| compound | space group | functional | result |
|---|---|---|---|
| AgBi2Zr6 | P-62m | r2SCAN | Fermi-level DOS projected onto Zr 4d orbitals (per eV per Zr atom) 1.00; Fermi-level DOS projected onto Ag 4d orbitals (per eV per Ag atom) 0.14; Fermi-level DOS projected onto Bi 6s orbitals (per eV per Bi atom) 0.007; Fermi-level DOS projected onto Bi 6p orbitals (per eV per Bi atom) 0.080 |
| C2Sn3Y7 | I4/mmm | r2SCAN | average QTAIM atomic volume of Y 17.1 Å3; average QTAIM atomic volume of Sn 47.4 Å3; average QTAIM atomic volume of C 18.8 Å3 |